Simulation summary

compound; case; functional; remark; free-surface segregation energy from a substitutional site in bulk W (negative if bound) (solute left where the cleavage finds it) [eV]
F at the Σ19 (116)[1-10] STGB in bcc W; one solute atom per 0.62 nm²; r²SCAN; "not checked against measurements; the host has moments that may be an artifact"; -6.94